[rev-vdW-DF2] CdGe2SnTe5 (P3m1): mean density of states in a window of roughly ±0.2 eV centred on EF = 0.600 states/eV per atom
[DFT-LDA] ordered InP0.25As0.75 (Amm2): heat of formation = -0.21 eV atom⁻¹
[HSE06 hybrid DFT] CdI2-type magnesium diiodide, (0001)-plane biaxial strain: +2%: calculated lowest direct band-gap energy E_dir = 4.463 eV
[RPBE] Cr3MoO12 (I4mm) (remark: doubtful: it relaxed to a cell whose proportions differ from the given one's by over 8%): heat of formation = -1.53 eV atom⁻¹
[DFT (PBEsol)] CaF2 (Fm-3m): lattice parameter along the a axis = 5.427 Å, ρ = 3.245 g/cc, mean nearest-neighbour distance = 2.350 Å [experiment: a = 5.468 Å (fluorite), density = 3.179 g/cm³ (298 K, given as specific gravity)]
[PET-OMAD-S (machine-learned potential)] Ga2AlPAs2 (Cm), -1% biaxial strain in the (001) plane: elastic strain energy = 1.735 meV/atom, mean in-plane stress (negative in compression) = -1.273 GPa
[r2SCAN+rVV10] ScTaPd2Ga2 (Pmc2_1) (remark: doubtful: it includes the strain energy of another functional's geometry): heat of formation = -0.61 eV atom⁻¹
[r2SCAN+rVV10] ScBi2FeO6 (R3) (remark: not the ground state): maximum site-projected spin moment = 3.856 μ_B